Q: What does r2SCAN+rVV10 give for Ag at the coincidence interface of Cu(111) with two sheets of 2H-MoS2 (interfacial solute density of one atom per 1.04 nm², 19:12 surface cells in coincidence at 6.6°, MoS<sub>2</sub> side strained by -0.2% and -0.2%) (remark: not checked against measurements; an idealized interface, with no sites tried inside the MoS2)?
A: The free-surface segregation energy from a substitutional site in bulk Cu (negative if bound) (solute on the Cu fracture surface) is -0.59 eV.

Task: estimate the harmonic transition-state theory on RPBE//rev-vdW-DF2 result for the reaction Si3H8* + I* → SiH3SiH2SiH2* + HI* on Si-terminated TaSi2(10-12) precovered with 6.5 I per nm² (1.53 nm² cell) (remark: the surface itself rearranges; an adsorbed state may be short-lived; the barrier may be too high, as the path starts above the reactants' lowest state; the layer rearranges into a higher form than its reference, and a lower one may exist; the search may have missed a lower arrangement of the layer; a lower path, on which other bonds change too, may exist).
Answer: log10 of the backward rate constant in s⁻¹ (300 °C, per site at unit coverages) -3.6

Q: What does LAK on r2SCAN geometries give for a Ga atom (bonded to 5 O; to 6 O without the defect; 2.31 Å from the defect) at an O vacancy holding two H (charge 0; as two H on metals; the missing O was bonded to 1 In, 1 Ga and 2 Zn; nearest metals Zn at 1.9 Å, Zn at 2.0 Å, In at 2.2 Å, Ga at 2.3 Å and Ga at 3.6 Å) in amorphous 1:4:1 indium-gallium-zinc oxide (remark: such values missed their lab check; a learned potential made the glass; includes a lasting rearrangement of the glass)?
A: The quadrupole coupling C_Q of ⁷¹Ga is -9.2 MHz.

Task: estimate the r2SCAN result for tetragonal copper dialuminide (I4/mcm) (C16 crystal, shear plane (110), shear direction [1-11], cell otherwise free to relax).
Answer: true shear stress (at 1.4% shear strain) 0.75 GPa, true shear stress (at 3.5% shear strain) 1.71 GPa, true shear stress (at 7% shear strain) 3.15 GPa, true shear stress (at 10.5% shear strain) 4.30 GPa, true shear stress (at 14% shear strain) 5.60 GPa and true shear stress (at 17.5% shear strain) 6.72 GPa

Task: estimate the harmonic transition-state theory on optB88-vdW//rev-vdW-DF2 result for MoO<sub>2</sub>Cl<sub>2</sub>* → MoO<sub>2</sub>Cl* + Cl* on the Si-terminated Mo<sub>3</sub>Si(110) surface with 7.4 CH<sub>3</sub>/nm² preadsorbed (1.35 nm² surface supercell) (remark: the same calculation in rev-vdW-DF2 missed its lab check on clean surfaces' barriers; the layer has a lower arrangement that the search missed; the saddle has no imaginary mode on a rigid slab; the surface itself rearranges; the layer rearranges into a higher form than its reference, and a lower one may exist; may be too fast, as any rise to the separated fragments isn't counted).
Answer: log10 of the reaction probability per collision from the gas (300 °C, if the layer doesn't block it) -1.7

Q: What does harmonic transition-state theory on rev-vdW-DF2 give for H<sub>2</sub>* dissociation to 2 H* on the Ir(211) surface covered with 2.2 EtCp per nm² (1.82 nm² surface supercell) (remark: this method missed its lab check on clean surfaces' barriers; any barrier to entering the layer is left out; the saddle is mainly another motion than the bond's breaking)?
A: The log10 of the reaction probability per collision from the gas (300 °C, if the layer doesn't block it) is -1.4.

Task: estimate the r2SCAN result for a freestanding nanowire (growth direction [2-1-10], diameter 1.2 nm) of trigonal Pd<sub>2</sub>Al<sub>3</sub> (P-3m1) (modeled as a periodic Al<sub>18</sub>Pd<sub>12</sub> cell of 30 atoms) (remark: this method missed its lab check on elements' work functions).
Answer: work function 4.34 eV

Q: What does PBEsol give for layered hexagonal phase of ZnO with aluminum on 12.5% of the cation sites and a compensating cation-vacancy concentration of 6.25% of those sites, constrained to stay flat (stress-free, Zn<sub>39</sub>Al<sub>6</sub>O<sub>48</sub> SQS supercell, one configuration)?
A: The lattice constant a is 3.385 Å and the lattice constant c is 4.420 Å.

Task: estimate the r2SCAN result for Cl-doped Σ5 (001) twist grain boundary in fcc Cu (solute swapped for a Cu atom 1.1 Å from the plane of the boundary, one per 0.64 nm² of boundary area) (remark: this method missed its lab check).
Answer: segregation energy from a substitutional site in bulk Cu (negative if bound) -0.90 eV

Task: estimate the r2SCAN-D4//rev-vdW-DF2 result for solid Ba(C17H29)2(thf) (C17H29 has SMILES CC(C)(C)c1cc(C(C)(C)C)[c-](C(C)(C)C)c1) (4 formula units per primitive cell of the P21/c molecular crystal) (remark: the same calculation in rev-vdW-DF2 missed its lab check on differences between like compounds).
Answer: static sublimation energy (no vibrations) 152.7 kJ/mol, sublimation enthalpy at 298 K (estimated as the static energy minus 2RT) 147.7 kJ/mol and D4 dispersion part of the static sublimation energy 110.6 kJ/mol

Task: estimate the HSE06 on r2SCAN geometries result for an O atom (neighbours In at 2.03 Å (which has 5 O), Ga at 2.08 Å (5 O), In at 2.26 Å (6 O), In at 2.33 Å (6 O); 2.65 Å from the defect) at an O vacancy holding one H (charge -1; as H on metal; the missing O was bonded to 2 In and 1 Ga; nearest metals Ga at 1.8 Å, In at 2.0 Å, In at 2.4 Å, In at 3.4 Å and In at 3.5 Å) in amorphous oxide of In and Ga in the atomic ratio 2:1 (remark: such values missed their lab check; a learned potential made the glass; it may ionize in a larger cell; metals trap two of the electrons, and in HSE06 such forms are almost never as stable as charge +1; includes a lasting rearrangement of the glass).
Answer: quadrupole coupling C_Q of ¹⁷O 4.37 MHz and field-gradient asymmetry η 0.07

Q: What does HSE06 give for substitutional Ti on the Si site with added H near the Si<sub>4</sub>O<sub>5</sub>N<sub>2</sub>/Si(001) interface (3.1 Å from interface 1 on the Si side) (remark: one site in one model; this method missed its lab check)?
A: The isotropic Ti-47 hyperfine coupling of the atom with the most spin (charge state 0) is 9.8 MHz.

Task: estimate the HSE06 ΔSCF on r2SCAN+rVV10 geometries result for a Zn atom (bonded to 3 O of the surface) of the adsorbed product of the step O-H* + O-ZnMe* → (O)2Zn* + CH4 (earlier: ZnMe2 binds at O-H and loses Me as CH4) on amorphous SiO<sub>2</sub> with a surface OH density of 4.1 nm⁻² (coverage 0.69 × 10¹⁴ cm⁻²) (remark: not checked against measurements; one small patch, and a learned potential made the glass; the surface is metastable, as it has a lower form; the product may have lower forms).
Answer: core-level Zn 2p3/2 binding-energy shift (relative to Zn bonded to 2 C in gaseous ZnMe2) 0.33 eV

Task: estimate the r2SCAN result for a Ga atom (bonded to 4 O; 3.65 Å from the defect) at an O vacancy (charge +2; the missing O was bonded to 2 Ga and 1 Zn; nearest metals Ga at 1.9 Å, Zn at 2.0 Å, Ga at 2.7 Å, Ga at 3.3 Å and Zn at 3.4 Å) in amorphous Ga-Zn oxide (Ga:Zn = 1:1) (remark: such values missed their lab check; a learned potential made the glass).
Answer: quadrupole coupling C_Q of ⁷¹Ga -15.0 MHz and field-gradient asymmetry η 0.69

Q: What does LAK on r2SCAN geometries give for a Ga atom (bonded to 4 O; 2.94 Å from the defect) at an O vacancy holding two H (charge +2; as one H on metal and a hydroxyl; the missing O was bonded to 3 In and 1 Zn; nearest metals Zn at 1.9 Å, In at 2.1 Å, In at 2.2 Å, Ga at 3.7 Å and In at 3.8 Å) in amorphous 2:1:2 indium-gallium-zinc oxide (remark: such values missed their lab check; a learned potential made the glass)?
A: The quadrupole coupling C_Q of ⁷¹Ga is -10.4 MHz.

Q: What does r2SCAN on r2SCAN+rVV10 geometries give for one triplet O2 molecule in a-SiO_x with x = 1.75 (simulation cell: Si<sub>40</sub>O<sub>70</sub>) (deepest energy well in a single cell, centered 3.19 Å from the closest atom of the undisturbed matrix, with a closest O–O contact of 3.10 Å) (remark: not checked against measurements; the glass is a bond-switching model; the search can miss sites where the gas takes an electron or reacts)?
A: The solution energy (from the free gas, negative if bound) is -0.13 eV.

Task: estimate the r2SCAN result for polar Pca2₁ Hf<sub>0.5</sub>Zr<sub>0.5</sub>O<sub>2</sub> containing Zn on 3.12% of cation sites together with compensating O-site vacancies on 1.56% of O sites (epitaxial constraint: polar phase (111), biaxial strain -2%, orientation of lowest energy for this phase, 1 SQS, Zr<sub>16</sub>Hf<sub>15</sub>ZnO<sub>63</sub>) (remark: not checked against measurements).
Answer: shortest edge of the pseudocubic cell 5.021 Å, middle edge of the pseudocubic cell 5.058 Å and longest edge of the pseudocubic cell 5.217 Å

Task: estimate the r2SCAN+rVV10 result for a lone N atom on free-standing 2D h-BN with a 6-atom ring vacancy, the pore rim of 6 atoms each carrying one H (at the saddle point for passage through the sheet) (remark: changing places with one of the sheet's atoms may be far easier).
Answer: distance from the sheet's mid-plane 0.16 Å, Bader charge of N -0.13 e, magnetic moment in the PAW sphere of N 1.96 μB, shortest distance from the guest N to the sheet's H 1.94 Å, largest displacement of an atom of the sheet 1.12 Å and deformation energy of the sheet 0.25 eV

Task: estimate the BEEF-vdW on rev-vdW-DF2 geometries result for an ordered monolayer of the phosphonic acid C11H26NO3P (R-PO(OH)2 → RPO3H* + H*, R = 11-aminoundecyl, H* on a surface anion) on bare (101)-oriented anatase TiO<sub>2</sub> substrate (3.45 molecules/nm², 2 per cell) (remark: this kind of calculation missed its lab check; such changes were mostly too negative).
Answer: change in work function on coating (the step in the vacuum level, with no band bending) -1.17 eV

Task: estimate the r2SCAN result for polar Pca2₁ ZrO<sub>2</sub> containing La on 6.25% of cation sites together with compensating O-site vacancies on 1.56% of O sites ((001) epitaxial film, biaxial strain of -1%, alloy modelled by one Zr<sub>30</sub>La<sub>2</sub>O<sub>63</sub> SQS, spatially uniform switching by oxygen transit through the metal planes, via Pbcm) (remark: the same calculation in r2SCAN+rVV10 missed its lab check; real films switch at far lower fields).
Answer: intrinsic coercive field from the path's steepest slope (forward) 15.2 MV/cm and intrinsic coercive field from the path's steepest slope (backward) 14.4 MV/cm

Q: What does r2SCAN give for a P atom occupying an O lattice site in monoclinic gallium oxide (on O bonded to 3 Ga at 1.91 Å on average, magnetization 0 μB per cell at charge +1 and 1 μB per cell at charge 0, not the lowest-energy form at charge +1) (remark: one charge is never the lowest (negative U); this method missed its lab check)?
A: The transition level above valence band (+1/0) is 2.10 eV and the transition level below conduction band (+1/0) is 0.92 eV.

Q: What does r2SCAN+rVV10 give for the reaction N(g) → N(surface) on rearranged form of bare C54-TiSi2(001), after adsorbing 11.5 N per nm² (1.57 nm² cell) (remark: not checked against measurements; a rebuilt layer, which a real surface needn't reach)?
A: The mean reaction energy (from zero up to this coverage) is -6.50 eV.

Task: estimate the optB88-vdW//rev-vdW-DF2 result for Al(N(CH3)2)(EtCp) adsorbed on Al-terminated Ni2Al3(10-11) (remark: the same calculation in rev-vdW-DF2 missed its lab check).
Answer: formation energy (against Al(s), CH4(g), NH3(g) and H2(g)) 6.06 eV

Q: What does HSE06 on r2SCAN+rVV10 geometries give for rock-salt AlN co-doped with 25 at.% Be and 25 at.% Sn (cation basis) (stress-free, Al<sub>24</sub>Be<sub>12</sub>Sn<sub>12</sub>N<sub>48</sub> SQS supercell, one configuration) (remark: the same calculation in r2SCAN+rVV10 missed its lab check)?
A: The energy relative to the wurtzite phase is 453.8 meV per formula unit.

Q: What does r2SCAN on HSE06 geometries give for a vacancy of O next to a vacancy of Si in ZrSiO4 (I41/amd) (charge -1, spin 1/2, about C1 symmetry, nucleus: Zr with 8 O at 2.00 to 2.40 Å, 2.15 Å from the atom with the most spin) (remark: this charge is never the stable one; the isotropic part lacks core polarization; in a test radical the isotropic part was over 25% off the all-electron value)?
A: The axial ⁹¹Zr hyperfine coupling b (A∥ = a + 2b) is -1.97 MHz.

Q: What does harmonic transition-state theory on rev-vdW-DF2 give for the reaction cyclo[C(CH3)(SiI3)CHCHCHCH]* → cyclo[C(CH3)(SiI2)CHCHCHCH]* + I* on Si-terminated ZrSi2(021) (axes c < a < b) (remark: this method missed its lab check on barriers)?
A: The log10 of the forward rate constant in s⁻¹ (200 °C) is 10.9, the log10 of the forward rate constant in s⁻¹ (300 °C) is 11.2, the log10 of the forward rate constant in s⁻¹ (400 °C) is 11.4, the log10 of the backward rate constant in s⁻¹ (300 °C, per site at unit coverages) is -2.1 and the log10 of the reaction probability per collision from the gas (300 °C) is 0.0.

Q: What does r2SCAN+rVV10 give for the band of the C-C stretch of CH bonded to two C (mixed with the bend of CH bonded to two C and Co; the highest in wavenumber of 4 such; 2 modes per cell) at the reacting site after the step aniline → NHPh* + H* (aniline dissociates at a bond to H) on uncovered (0001) face of cobalt (0.8 nm² supercell) (remark: such values missed their lab check in r2SCAN+rVV10; the product may have lower forms)?
A: The harmonic wavenumber (intensity-weighted mean) is 1453 cm-1 and the harmonic wavenumber with D in place of H is 1404 cm-1.

Q: What does optB88-vdW//rev-vdW-DF2 give for the reaction HCOOH* → HCOO* + H* on Ru(0001) precovered with 2.9 CH2CHCH2 per nm² (1.02 nm² cell) (remark: the same calculation in rev-vdW-DF2 missed its lab check on clean surfaces' barriers)?
A: The activation barrier from the adsorbed reactant is 0.11 eV, the reverse activation barrier from the separately adsorbed products is 1.34 eV and the energy of the transition state less that on the clean surface, both relative to the gas is -0.25 eV.

Task: estimate the HSE06 result for a near-interface indium vacancy at the Al<sub>2</sub>O<sub>3</sub>/In<sub>0.5</sub>Ga<sub>0.5</sub>As(001) interface with cation termination (3.3 Å into the In0.5Ga0.5As from interface 2, the lower cation-terminated (001) face of In0.5Ga0.5As against Al2O3, at a site bonded to 4 As, Fermi level at the VBM of In0.5Ga0.5As, against tetragonal In) (remark: one site in one model; includes a wider rearrangement of the stack; the defect moves or rebonds away from this site; a hybrid's energy for a metal is a doubtful reference; not checked against measurements).
Answer: formation energy (charge 0) 2.58 eV and formation energy (charge -1) 2.38 eV

Q: What does r2SCAN+rVV10 give for the (201) facet of antipolar orthorhombic Hf<sub>0.5</sub>Zr<sub>0.5</sub>O<sub>2</sub> (Pbca) (a as the long axis, water chemical potential -1.5 eV referenced to the free H2O molecule's energy at 0 K, most stable termination found) (remark: this method missed its lab check)?
A: The surface energy is 1.64 J/m².

Q: What does PBE0-D3(BJ)/SMD//B3LYP-D4 give for the aqueous cleavage of the P-O bond of PO(OH)2-OPO(OH)2 (a cluster model of phosphosilicate glass) by F⁻ (plus 3 explicit H2O, etchant conc. 1 M, proceeding associatively) (remark: this method missed its lab check)?
A: The Gibbs energy of the reactant complex relative to the separated reactants (25 °C) is -68.0 kJ/mol.

Q: What does HSE06 on r2SCAN geometries give for a Ga atom (bonded to 4 O; 3.83 Å from the defect) at an O vacancy (charge 0; the missing O was bonded to 1 In and 2 Ga; nearest metals Ga at 1.7 Å, In at 1.8 Å, Ga at 2.4 Å, Ga at 3.4 Å and Ga at 3.4 Å) in amorphous oxide of In and Ga in the atomic ratio 1:2 (remark: such values missed their lab check; a learned potential made the glass; it may ionize in a larger cell)?
A: The quadrupole coupling C_Q of ⁷¹Ga is 16.3 MHz.